Simulation summary

- a free-standing (100) film of 6 cation layers cut from antipolar orthorhombic (Pbca) ZrO2, indexed on a 10.1 × 5.3 × 5.1 Å cell, with 1 HF taken up on each face per 27 Å² cell: PBEsol on r²SCAN+rVV10 geometries (remark: not checked against measurements; sensitive to the arrangement of H) magnitude of the difference between its faces' vacuum levels 0.02 eV
- M-phase (P21/c) HfO2 (110) film with 8 layers of metal ions and vacuum on both sides, with 1 adsorbed HCl per face in a 38 Å² surface unit cell: PBEsol on r²SCAN+rVV10 geometries (remark: not checked against measurements; sensitive to the arrangement of H) magnitude of the difference between its faces' vacuum levels 0.00 eV